Gd₂Mn₄Sn₄Y (Immm) by GGA-PBEsol (remark: not the ground state) -> D$_{calc}$ 7.937 g cm⁻³, mean nearest-neighbor separation 2.777 Å, a-axis lattice constant 4.459 Å, unit-cell parameter b 7.163 Å, unit-cell edge length c 14.38 Å, mean distance between the gadolinium site and the 17 closest atoms 3.399 Å
TiIrCuAl5 (P3m1), +2% biaxial strain in the (0001) plane by PET-OMAD-S (machine-learned potential) -> total energy per atom referenced to zero strain 9.223 meV/atom, half-trace of the in-plane stress tensor (compression negative) 4.764 GPa
La$_2$NiHgO$_6$ (No. 148) by LDA (remark: doubtful) -> orientationally averaged effective hole mass (harmonic average) 2.625 m₀
C2N2 (Pbca), +2% biaxial strain in the (001) plane by r2SCAN+D3(BJ) -> calculated minimum vertical band gap 4.752 eV